With r2SCAN with HSE06 band edges, we obtain for Pd_Pb in Pb2ZrTiO6 (R3m) (Wyckoff site 3a, coordination number 9 with O ligands, mean distance 2.77 Å, each chemical potential equal to the energy per atom of the pure element) (remark: a lower state may be missing; not checked against measurements) a formation energy with Fermi level in mid gap of 2.38 eV and a most stable charge with Fermi level in mid gap of 0.00 e.